crystal	space group	system	method	result	expt.
monoclinic Pb3Sn3SeSTe4	Pm	superlattice period 1 + 1	HSE	V/N 32 A^3/atom	-
orthorhombic AgKCsF5	Pmmm	superlattice period 1 + 1	GGA-PBEsol	electronic density of states near the Fermi level (within about 0.4 eV) 0.434 states/eV per atom	-
orthorhombic In3AsSb2	F222	-	SOGGA	electronic density of states near the Fermi level (within about 0.4 eV) 0.425 states/eV per atom	-
Ba3SrCa4Sn2Si2	Pm	1 + 1 superlattice	HSEsol	calculated energy gap 0.7 eV	-
Ru2BiSb	Pmc21	1 + 1 superlattice	BLYP	electronic density of states near the Fermi level (within about 0.4 eV) 0.901 states/eV per atom	-
C15 NbCo2	Fd-3m	-	PBEsol+DMFT	calculated energy gap 0.0 eV	band gap = 0 eV (MgCu2 type, a metal, no gap)
BaSrIn2Sn2H2	Pc	2 + 2 superlattice	r2SCAN+D3(BJ)	calculated energy gap 0.7 eV	-
orthorhombic AuNi2YLa	Amm2	superlattice period 1 + 1	r²SCAN	D_calc 8.894 g/cm^3; avg. NN distance rNN 2.632 Å; lattice parameter a 3.775 Å; lattice constant b 3.868 Å; unit-cell edge length c 13.87 Å; average distance from La to its 10 nearest neighbors 3.084 Å	-